First-principles data

With r²SCAN, we obtain for LuScSi2O7 (#5) (remark: doubtful: it includes the strain energy of another functional's geometry) an energy of mixing from Sc2Si2O7 and Lu2Si2O7 in the C2/m structure of 0.179 meV/atom.